Task: estimate the r2SCAN result for CrMnBe4 intermetallic (space group F-43m).
Answer: formation energy from the elements -0.2 eV per atom

Task: estimate the r2SCAN result for hcp FeH (space group P63/mmc).
Answer: largest local moment 2.49 μB, volume magnetization μ_0M 2.19 T, absolute value of the spin polarization at E_F 64 % and energy by which FM order is favored over the best competing order 40 meV per magnetic atom
When FeH (ε' (double hcp), P63/mmc) is measured, the saturation moment per atom is 1.1 μB (0 K, approximate, x about 1).

Task: estimate the HSE06 result for BiMgO2I (space group P4mm).
Answer: calculated lowest direct bandgap 3.33 eV

Q: What does r2SCAN+D4 give for MoSbTe6Ti2 (space group P-3m1)?
A: The atomic volume is 28 Å^3/atom.